Computed values

* Cd3Sc3As3SeS2 (Cm): mBEEF me* 0.27 m_e
* Ca2 La1 Nb1 O6 (#146), +1% (0001) biaxial strain: r2SCANh calculated band gap Eg 5.07 eV
* CdMnP (P4/nmm): SOGGA density of states N(E) averaged over approximately EF ± 0.2 eV 0.604 states/eV per atom, electron spin polarization in an energy window around EF -20.71 %, maximum spin magnetic moment on a single atom 0.451 μB
* H2 Te1 Zr1 (#160): MACE-MPA-0 (machine-learned potential) heat of formation -0.62 eV per atom
* Ba4SnGeSeS7 (P1): optB88-vdW heat of formation -1.63 eV per atom
* ordered In0.5Ga0.25Al0.25P (#8), -1.2% (100) biaxial strain: GW (G0W0@HSE06) calculated band gap Eg 1.99 eV [measured: unstrained In0.5Ga0.25Al0.25P (alloy, F-43m): band gap = 2.25 eV (disordered alloy, at direct-indirect crossover composition)]
* Mg2HgZnSe4 (R3m): r2SCAN meta-GGA (remark: doubtful: two programs disagree under PBEsol) κL along the c axis at room temperature 0.762 W/mK
* GaAlP2 (C2/m): r2SCAN meta-GGA (remark: without LO-TO splitting) highest optical phonon frequency at Γ 469 1/cm
* SrRuRhP2 (I-4m2): AM05 average volume per atom 18.0 Å³ per atom
* ZnCdP4 (Pc): vdW-DF-C09 me* 0.53 m_e
* Cs1 Ga1 Se2 (#15), pressure: 0.5 GPa: MACE-MPA-0 (machine-learned potential) average volume per atom 35.3 Å³ per atom
* zinc metasilicate (#161): HSE06 hybrid DFT (remark: without LO-TO splitting) highest optical phonon frequency at Γ 852 1/cm
* Ge2 Pb1 Sn1 (#156): r2SCAN meta-GGA (remark: without LO-TO splitting) highest optical phonon frequency at Γ 221 1/cm
* ordered Hg0.75Zn0.25S0.5Te0.5 (#25): DFT-LDA average volume per atom 27.4 Å³ per atom
* ordered Mg0.25Cd0.75Te0.5S0.25Se0.25 (#6): r2SCAN meta-GGA mean S–neighbor distance (4 nearest neighbors) 2.545 Å, mean Te–neighbor distance (4 nearest neighbors) 2.815 Å
* In2 S1 Se2 (#8): optB88-vdW (remark: doubtful: it includes the strain energy of another functional's geometry) heat of formation -0.54 eV per atom